Computed values

| Compound | Symmetry | Case | Theory | Remark | Result |
|---|---|---|---|---|---|
| Pt4Ag3Sn | I4/mmm | +1.2% biaxial strain in the (110) plane | r²SCAN | - | computed band gap 0.00 eV |
| BaAg2C2O6 | P-3 | on the lattice of PbAg2C2O6 | MGGAC | doubtful | hole mass (harmonic mean over directions) 2.764 m_e |